DFT results

HSE run on wurtzite cadmium selenide, K(Cd) (remark: this charge state isn't settled) finished: d_min(K–Se), q = +1 = 3.04 angstrom, off-center distance of the K dopant, charge state +1 = 2.07 angstrom
r2SCAN+rVV10 run on ordered Mg0.5Zn0.5Se [No. 115], K(i), an ordered alloy (remark: the guest may have taken a host atom's site; this charge state isn't settled) finished: d_min(K–Se), q = -1 = 2.86 angstrom